Simulation summary

crystal, case, theory, remark, result
amorphous In-Ga-Zn-O (In:Ga:Zn = 1:4:1), "48 Ga atoms, no defects, quench #1", LAK on r²SCAN geometries, such values missed their lab check; a learned potential made the glass, mean size of the quadrupole coupling C_Q of ⁷¹Ga (over all) 16.1 MHz; mean size of the quadrupole coupling C_Q of ⁷¹Ga (over the 30 bonded to 4 O) 15.7 MHz; mean size of the quadrupole coupling C_Q of ⁷¹Ga (over the 15 bonded to 5 O) 17.9 MHz; mean size of the quadrupole coupling C_Q of ⁷¹Ga (over the 3 bonded to 6 O) 10.9 MHz
amorphous In-Ga-Zn-O (In:Ga:Zn = 3:1:2), "12 Ga atoms, no defects, quench #6", r²SCAN with semicore states, such values missed their lab check; a learned potential made the glass, mean size of the quadrupole coupling C_Q of ⁷¹Ga (over all) 15.2 MHz; mean size of the quadrupole coupling C_Q of ⁷¹Ga (over the 8 bonded to 4 O) 18.7 MHz; mean size of the quadrupole coupling C_Q of ⁷¹Ga (over the 4 bonded to 5 O) 8.10 MHz
amorphous indium-gallium oxide (1:2 In:Ga), "48 Ga atoms, no defects, quench #1", LAK on r²SCAN geometries, such values missed their lab check; a learned potential made the glass, mean size of the quadrupole coupling C_Q of ⁷¹Ga (over all) 17.4 MHz; mean size of the quadrupole coupling C_Q of ⁷¹Ga (over the 18 bonded to 4 O) 16.1 MHz; mean size of the quadrupole coupling C_Q of ⁷¹Ga (over the 27 bonded to 5 O) 17.5 MHz; mean size of the quadrupole coupling C_Q of ⁷¹Ga (over the 3 bonded to 6 O) 23.6 MHz
amorphous Ga2O3, "72 Ga atoms, defect-free, quenched sample 2", r²SCAN with semicore states, such values missed their lab check; a learned potential made the glass, mean size of the quadrupole coupling C_Q of ⁷¹Ga (over all) 17.4 MHz; mean size of the quadrupole coupling C_Q of ⁷¹Ga (over the 32 bonded to 4 O) 19.7 MHz; mean size of the quadrupole coupling C_Q of ⁷¹Ga (over the 35 bonded to 5 O) 15.8 MHz; mean size of the quadrupole coupling C_Q of ⁷¹Ga (over the 5 bonded to 6 O) 14.8 MHz